Computed values

RPBE run on a single Sb adatom on Ti(0001) (remark: the same calculation in r2SCAN+rVV10 missed its lab check on barriers) finished: lowest hopping diffusion barrier = 0.044 eV
r2SCAN+rVV10 run on one adsorbed S atom on an Ag(111) substrate (remark: this method missed its lab check on barriers) finished: lowest hopping diffusion barrier = 0.184 eV
PBEsol run on one adsorbed Fe atom on an Hf(0001) substrate (remark: the same calculation in r2SCAN+rVV10 missed its lab check on barriers; the adatom is metastable, as it's lower once it enters or rearranges the surface; a lower route may have been missed; functionals disagree on its spin) finished: lowest hopping diffusion barrier = 0.348 eV
PBEsol run on F adatom on bare GaAs(110) (remark: the same calculation in r2SCAN+rVV10 missed its lab check on barriers) finished: lowest hopping diffusion barrier = 0.681 eV, Ea for hopping along the second-fastest diffusion direction = 1.305 eV
rev-vdW-DF2 run on Hf adatom on bare ZrN(100) (remark: the same calculation in r2SCAN+rVV10 missed its lab check on barriers; the program warned about an electronic state) finished: lowest hopping diffusion barrier = 0.796 eV
r2SCAN+rVV10 run on Pd adatom on single-layer 1T-ZrS2 (remark: this method missed its lab check on barriers) finished: lowest hopping diffusion barrier = 0.764 eV
PBEsol run on one adsorbed Bi atom on an Nb(110) substrate (remark: the same calculation in r2SCAN+rVV10 missed its lab check on barriers) finished: lowest hopping diffusion barrier = 0.328 eV
PBEsol run on one adsorbed Pt atom on an Rh(110) substrate (remark: the same calculation in r2SCAN+rVV10 missed its lab check on barriers) finished: lowest hopping diffusion barrier = 0.819 eV, Ea for hopping along the second-fastest diffusion direction = 1.670 eV, exchange-mechanism migration barrier of the adatom at the surface = 0.968 eV
r2SCAN+rVV10 run on single Mn adatom on Mo(110) with both in-plane lattice constants reduced by 1.5% (remark: not checked against measurements) finished: lowest hopping diffusion barrier = 0.266 eV
rev-vdW-DF2 run on one iron atom adsorbed on the bare (0001) face of β-phase Si3N4 (remark: the same calculation in r2SCAN+rVV10 missed its lab check on barriers; the surface is metastable, as it has a lower form) finished: lowest hopping diffusion barrier = 1.698 eV
r2SCAN+rVV10 run on one adsorbed B atom on an Ta(100) substrate (remark: this method missed its lab check on barriers) finished: lowest hopping diffusion barrier = 2.193 eV
PBEsol run on single Pt adatom on monolayer h-BN under 3% of biaxial tension (remark: the same calculation in r2SCAN+rVV10 missed its lab check on barriers) finished: lowest hopping diffusion barrier = 0.826 eV
RPBE run on single Mo adatom on bare C54-TiSi2(001) (remark: the same calculation in r2SCAN+rVV10 missed its lab check on barriers; the adatom is metastable, as it's lower once it enters or rearranges the surface; it may sink or react before it hops; probably depends on the cell's size; the thin slab distorts; the surface is metastable, as it has a lower form) finished: lowest hopping diffusion barrier = 0.211 eV
HSE06//r2SCAN+rVV10 run on Y monomer on monolayer MoTe2 (remark: the same calculation in r2SCAN+rVV10 missed its lab check on barriers) finished: lowest hopping diffusion barrier = 0.214 eV
r2SCAN+rVV10 run on one adsorbed Fe atom on an Au(100) substrate (remark: this method missed its lab check on barriers) finished: lowest hopping diffusion barrier = 1.025 eV, exchange-mechanism migration barrier of the adatom at the surface = 0.259 eV
r2SCAN+rVV10 run on one adsorbed Ag atom on an Ni(100) substrate (remark: this method missed its lab check on barriers) finished: lowest hopping diffusion barrier = 0.413 eV
RPBE run on one Al adatom on strained W(110) (εxx = εyy = +3%) (remark: not checked against measurements) finished: lowest hopping diffusion barrier = 0.548 eV
RPBE run on lone W adatom on the Pb-alloyed Cu(111) surface, with Pb in 25% of top-layer sites (remark: not checked against measurements; the adatom is metastable, as it's lower once it enters or rearranges the surface; functionals disagree on its spin; the added element's arrangement is assumed) finished: lowest hopping diffusion barrier = 0.773 eV, exchange-mechanism migration barrier of the adatom at the surface = 0.888 eV
HSE06//r2SCAN+rVV10 run on Fe adatom on bare GaN(10-10) (remark: the same calculation in r2SCAN+rVV10 missed its lab check on barriers; the adatom is metastable, as it's lower once it enters or rearranges the surface) finished: lowest hopping diffusion barrier = 0.551 eV, Ea for hopping along the second-fastest diffusion direction = 1.639 eV
PBEsol run on one Mo atom coadsorbed with 0.25 monolayer of I on Ru(0001) (remark: not checked against measurements; the added element's arrangement is assumed) finished: lowest hopping diffusion barrier = 0.543 eV
PBEsol run on single Sn adatom on H-terminated Si(111) (one H per surface Si atom) (remark: the same calculation in r2SCAN+rVV10 missed its lab check on barriers; it has partly or wholly broken a bond of the surface) finished: lowest hopping diffusion barrier = 0.695 eV
PBEsol run on a single Nb adatom on Pt(111) (remark: the same calculation in r2SCAN+rVV10 missed its lab check on barriers) finished: lowest hopping diffusion barrier = 0.264 eV
HSE06//r2SCAN+rVV10 run on isolated palladium atom adsorbed on pristine monoclinic HfO2(-111) (remark: the same calculation in r2SCAN+rVV10 missed its lab check on barriers) finished: lowest hopping diffusion barrier = 0.401 eV
rev-vdW-DF2 run on a single Mn adatom on monolayer 1T-HfSe2 (remark: the same calculation in r2SCAN+rVV10 missed its lab check on barriers; a closer site of lower spin may have been missed) finished: lowest hopping diffusion barrier = 0.626 eV
PBEsol run on a single Au adatom on monolayer 1T-HfS2 (remark: the same calculation in r2SCAN+rVV10 missed its lab check on barriers) finished: lowest hopping diffusion barrier = 0.235 eV
RPBE run on one adsorbed Co atom on an Zr(0001) substrate (remark: the same calculation in r2SCAN+rVV10 missed its lab check on barriers; the adatom is metastable, as it's lower once it enters or rearranges the surface; the program warned about an electronic state; functionals disagree on its spin; the slab's magnetism may be an artefact) finished: lowest hopping diffusion barrier = 0.312 eV
r2SCAN+rVV10 run on single Ta adatom on bare CoSi2(111), ending in a Si-Co-Si trilayer (remark: this method missed its lab check on barriers) finished: lowest hopping diffusion barrier = 2.549 eV
RPBE run on a single Pt adatom on Al(111) under 1.5% of biaxial tension (remark: not checked against measurements; the adatom is metastable, as it's lower once it enters or rearranges the surface) finished: lowest hopping diffusion barrier = 0.086 eV, exchange-mechanism migration barrier of the adatom at the surface = 0.212 eV
RPBE run on one adsorbed Ge atom on an Pd(100) substrate (remark: the same calculation in r2SCAN+rVV10 missed its lab check on barriers; the program warned about an electronic state; the slab's magnetism may be an artefact) finished: lowest hopping diffusion barrier = 1.070 eV, exchange-mechanism migration barrier of the adatom at the surface = 0.570 eV
PBEsol run on single Al adatom on Ir(111) with both in-plane lattice constants reduced by 1.5% (remark: not checked against measurements) finished: lowest hopping diffusion barrier = 0.206 eV
rev-vdW-DF2 run on atomic Pb on single-layer graphene (isolated adatom) (remark: the same calculation in r2SCAN+rVV10 missed its lab check on barriers) finished: lowest hopping diffusion barrier = 0.006 eV
rev-vdW-DF2 run on Ge adatom on bare RuAl(110) (remark: the same calculation in r2SCAN+rVV10 missed its lab check on barriers) finished: lowest hopping diffusion barrier = 0.945 eV, Ea for hopping along the second-fastest diffusion direction = 0.955 eV